Task: estimate the r²SCAN result for VPt4Pd2 (space group C2/m).
Answer: lattice parameter a 8.736 Å, unit-cell parameter b 3.872 Å, cell length c 6.173 Å, theoretical density 16.79 g cm⁻³, average nearest-neighbor distance ⟨dNN⟩ 2.696 Å and conventional unit cell angle β 98.39 °

Task: estimate the r²SCAN result for the point defect Zn_C (2-fold site) in Mg2C3 (space group Pnnm) (site fraction 1/24).
Answer: lattice parameter a 5.284 Å, unit-cell parameter b 6.693 Å, cell length c 3.659 Å, ⟨d⟩ from the doped site to its 2 NNs 1.820 Å and relative variation of the volume per atom 3.302 %

Task: estimate the r²SCAN result for the point defect Ge_Al in SrNi3Al2 (space group P6/mmm) (site fraction 1/12).
Answer: lattice parameter a 5.395 Å, cell length c 3.745 Å, ⟨d⟩ from the doped site to its 6 NNs 2.413 Å and relative variation of the volume per atom -0.120 %

Task: estimate the r²SCAN result for the point defect C_Al in C54 RuAl2 (site fraction 1/32).
Answer: lattice parameter a 4.704 Å, unit-cell parameter b 7.974 Å, cell length c 8.783 Å, ⟨d⟩ from the doped site to its 10 NNs 2.605 Å and relative variation of the volume per atom -0.141 %

Task: estimate the HSE result for a sheet of HfSn4S9Se.
Answer: lattice parameter a 3.670 Å, unit-cell parameter b 31.87 Å and vertical height h between the lowest and highest atoms 3.064 Å

Task: estimate the r²SCAN result for Zr2PdNiCu2Ga2 (space group P-4m2).
Answer: lattice parameter a 4.357 Å and cell length c 6.319 Å

Q: What does GGA-PBEsol give for Ho2O3 (space group P-3m1) (remark: not the ground state)?
A: The lattice parameter a is 3.621 Å, the cell length c is 5.759 Å, the theoretical density is 9.595 g cm⁻³, the average nearest-neighbor distance ⟨dNN⟩ is 2.250 Å and the shortest interatomic contact is 2.182 Å.
When Ho2O3 (Ia-3) is measured, the density is 8.41 g/cm³.

Task: estimate the r²SCAN result for the point defect B_N (site 7 of 7) in HfZr2Ti4N7 (space group R3m) (x_B = 4.76%).
Answer: lattice parameter a 3.118 Å, cell length c 53.08 Å, ⟨d⟩ from the doped site to its 6 NNs 2.201 Å and relative variation of the volume per atom 0.862 %

Task: estimate the GGA-PBEsol result for Sc3Hf3MnTe2 (space group P-62m).
Answer: lattice parameter a 7.687 Å, cell length c 3.613 Å, theoretical density 8.806 g cm⁻³, average nearest-neighbor distance ⟨dNN⟩ 2.788 Å and average distance between Te and its 9 nearest neighbours 2.986 Å

Q: What does r²SCAN+D3(BJ) give for the point defect Au_Ta in 2H-TaSe2 (space group P63/mmc) (site fraction 1/8)?
A: The lattice parameter a is 3.444 Å, the cell length c is 13.06 Å, the ⟨d⟩ from the doped site to its 6 NNs is 2.709 Å and the relative variation of the volume per atom is 0.517 %.

Q: What does r²SCAN give for Y2Rh2Au (space group P4/mbm)?
A: The lattice parameter a is 7.236 Å, the cell length c is 3.844 Å, the theoretical density is 9.581 g cm⁻³, the average nearest-neighbor distance ⟨dNN⟩ is 2.752 Å and the shortest interatomic contact is 2.697 Å.

Q: What does r²SCAN give for the point defect In_Au (12-fold site) in Au5SiSb (space group P4/mmm) (site fraction 1/20)?
A: The lattice parameter a is 4.370 Å, the cell length c is 6.987 Å, the ⟨d⟩ from the doped site to its 12 NNs is 3.071 Å and the relative variation of the volume per atom is 1.429 %.

Q: What does r²SCAN give for Ca substituting for Mg in Mg2NiAl3 (space group P63/mmc) (25% Ca)?
A: The lattice parameter a is 5.316 Å, the cell length c is 8.301 Å, the ⟨d⟩ from the doped site to its 16 NNs is 3.128 Å and the relative variation of the volume per atom is 4.890 %.

Task: estimate the r²SCAN+D3(BJ) result for As substituting for S (site 1 of 5) in Hf4ZrS10 (space group C2/m) (5% As).
Answer: lattice parameter a 13.11 Å, unit-cell parameter b 3.627 Å, cell length c 14.01 Å, ⟨d⟩ from the doped site to its 3 NNs 2.678 Å and relative variation of the volume per atom -0.551 %

Q: What does r²SCAN give for AgGaSeTe (space group I212121)?
A: The lattice parameter a is 6.103 Å, the unit-cell parameter b is 6.313 Å and the cell length c is 11.50 Å.

Q: What does r²SCAN give for the point defect Fe_Al in L10 TiAl (x_Fe = 12.5%) (remark: doubtful: the cells may be in different spin or electronic states, so their differences needn't come from the stated change)?
A: The lattice parameter a is 2.814 Å, the cell length c is 4.036 Å, the ⟨d⟩ from the doped site to its 12 NNs is 2.794 Å and the relative variation of the volume per atom is -0.497 %.

Q: What does r²SCAN+D3(BJ) give for Sb substituting for Sn in TiSnPt2Se8 (space group P3m1) (1 in 4)?
A: The lattice parameter a is 3.714 Å, the cell length c is 22.81 Å, the ⟨d⟩ from the doped site to its 6 NNs is 2.731 Å and the relative variation of the volume per atom is 0.259 %.

Task: estimate the GGA-PBEsol result for Ag3PtF7 (space group Cm).
Answer: lattice parameter a 8.628 Å, unit-cell parameter b 7.256 Å and cell length c 5.976 Å

Q: What does GGA-PBEsol give for Mn substituting for Ni in Pt2NiZn (space group P4/mmm) (1 in 8) (remark: doubtful)?
A: The lattice parameter a is 3.895 Å, the cell length c is 3.541 Å, the ⟨d⟩ from the doped site to its 12 NNs is 2.689 Å and the relative variation of the volume per atom is 0.717 %.

Q: What does r²SCAN give for Au substituting for Mn in SrMn2F6 (space group C2/m) (1 in 8) (remark: not the ground state)?
A: The lattice parameter a is 11.36 Å, the unit-cell parameter b is 4.017 Å, the cell length c is 7.509 Å, the ⟨d⟩ from the doped site to its 6 NNs is 2.577 Å and the relative variation of the volume per atom is 1.180 %.

Task: estimate the r²SCAN result for La2RuIr3 (space group P63/mmc).
Answer: lattice parameter a 5.453 Å and cell length c 8.842 Å

Q: What does r²SCAN give for the point defect Co_Cu in La2AuCu2 (space group P4/mbm) (site fraction 1/12)?
A: The lattice parameter a is 7.584 Å, the cell length c is 3.919 Å, the mean separation between the doped site and its nearest neighbour (NN) is 2.521 Å and the relative variation of the volume per atom is -1.059 %.

Q: What does r²SCAN give for ScFe4Ga (space group F-43m)?
A: The lattice parameter a is 6.916 Å.

Task: estimate the GGA-PBEsol result for PbSn2ZnS4 (space group P1).
Answer: lattice parameter a 3.971 Å, unit-cell parameter b 6.581 Å, cell length c 7.800 Å, theoretical density 5.524 g cm⁻³, average nearest-neighbor distance ⟨dNN⟩ 2.484 Å and avg. NN distance (S) 2.398 Å

Task: estimate the GGA-PBEsol result for LaO2 (space group Immm).
Answer: lattice parameter a 3.707 Å, unit-cell parameter b 4.384 Å and cell length c 11.89 Å

Q: What does HSE give for NaBGeO4 (space group I-4)?
A: The lattice parameter a is 4.810 Å, the cell length c is 6.931 Å, the theoretical density is 3.530 g cm⁻³, the average nearest-neighbor distance ⟨dNN⟩ is 1.627 Å and the shortest interatomic contact is 1.473 Å.

Task: estimate the r²SCAN result for HfZrAsP (space group R3m).
Answer: lattice parameter a 3.701 Å and cell length c 19.30 Å

Task: estimate the r²SCAN result for B5P3AsSb (space group R3m).
Answer: lattice parameter a 3.349 Å and cell length c 41.12 Å

Q: What does r²SCAN give for Co substituting for Ni in Mg2Sc3Ni3 (space group P63/mcm) (1 in 12)?
A: The lattice parameter a is 7.683 Å, the cell length c is 5.376 Å, the ⟨d⟩ from the doped site to its 11 NNs is 2.802 Å and the relative variation of the volume per atom is -0.230 %.

Task: estimate the GGA-PBEsol result for the point defect Br_I (site 4 of 5) in Cs2Hg3I8 (space group P1) (site fraction 1/16).
Answer: lattice parameter a 7.298 Å, unit-cell parameter b 7.648 Å, cell length c 11.53 Å, ⟨d⟩ from the doped site to its 2 NNs 2.747 Å and relative variation of the volume per atom -0.996 %

Task: estimate the r²SCAN result for Zn substituting for Pd in Pd4NiAlP (space group P4/mmm) (1 in 16).
Answer: lattice parameter a 3.888 Å, cell length c 6.509 Å, ⟨d⟩ from the doped site to its 11 NNs 2.643 Å and relative variation of the volume per atom 0.136 %

Task: estimate the r²SCAN result for Ba4AsP (space group P4/mmm).
Answer: lattice parameter a 5.496 Å, cell length c 7.750 Å, theoretical density 4.649 g cm⁻³, average nearest-neighbor distance ⟨dNN⟩ 3.344 Å and shortest interatomic contact 3.335 Å